DFT results

* Pb₂MgS₃ in I4/mmm, #139: PBEsol calculated band gap 1.02 eV
* LaRuIrAsP in Imm2, #44: r²SCAN+SOC calculated band gap 0.00 eV
* S in P1̄, #2, at a pressure of 0.5 GPa: HSE06+D3(BJ) calculated band gap 3.25 eV; vs experiment: S (orthorhombic, Fddd) at ambient pressure: band gap 2.6 eV
* Ba2SnTiO6 in Fm-3m, on the lattice of Pb2SnTiO6: r2SCAN calculated band gap 3.62 eV
* Ta2Sn3S2Se8 in P3m1: LDA calculated band gap 0.00 eV
* MgCd₅Se₃Te₃ in Pm, #6: r2SCAN calculated band gap 0.95 eV
* Y₂ScIrIn₃Sn₂ in Amm2, #38: HSE06 calculated band gap 0.00 eV
* UCdO4 in R-3m: HSE06 calculated band gap 3.54 eV